DFT results

crystal & symmetry & functional & result \\
\hline
orthorhombic BaPtGa₄ & Pmma & r²SCAN & main component Vzz of the EFG tensor at Ba -6.06 ×10²¹ V/m²; η of the EFG at Ba 0.58; magnitude of e²qQ/h at the Ba site 34.6 MHz; highest nuclear quadrupole resonance frequency of barium 18.3 MHz \\
orthorhombic PZT 40/60 (Pb₅Zr₂Ti₃O₁₅) & Pmm2 & r²SCAN & Ti 3d PDOS per atom integrated over occupied states 2.0; normalized first moment of the occupied Ti 3d projected density of states about the VBM -3.46 eV; O 2p PDOS per atom integrated over occupied states 4.9; normalized first moment of the occupied O 2p projected density of states about the VBM -2.64 eV \\